First-principles data

| crystal | space group | system | functional | remark | net moment [μB/atom] | measured |
|---|---|---|---|---|---|---|
| CrMn2Ni | P4/mmm, No. 123 | +1.5% [100] uniaxial strain | PBEsol | doubtful | 1.05 | - |
| Mn2Co3RuSn2 | Fmmm, No. 69 | - | PBEsol | - | 1.13 | - |
| TaCo2Ga | Fm-3m, No. 225 | (001)-plane biaxial strain: -2.4% | WC | - | 0.45 | - |
| Rb3Cr3TeS5 | Cm | - | HSE06 | - | 0.75 | - |
| cupric molybdate-III | - | (010)-plane biaxial strain: -1.5% | HSE12 | not the ground state | 0.17 | - |
| Mn2FeHf3Sb6 | P-31m, No. 162 | - | PBEsol | - | 0.65 | - |
| CuC4N2H4Cl2 | C2/m | at 6 GPa | r2SCANh | - | 0.08 | - |
| Pd2Ni | I4/mmm, No. 139 | +1% [001] uniaxial strain | BLYP | - | 0.46 | - |
| Fe5Li | P4/mmm, No. 123 | - | PBEsol | doubtful | 1.16 | - |
| iron monoboride | Cmcm, No. 63 | (001)-plane biaxial strain: +2.4% | r2SCAN+rVV10 | - | 1.00 | unstrained FeB (FeB type, Pnma): saturation moment per atom = 0.56 μB (bulk magnetic measurements) |
| CrCuTe4 | P2/m, No. 10 | (100)-plane biaxial strain: +3% | HSE06 | - | 0.51 | - |
| MnFeZn4 | P4/mmm | - | PBEsol+SOC | - | 0.80 | - |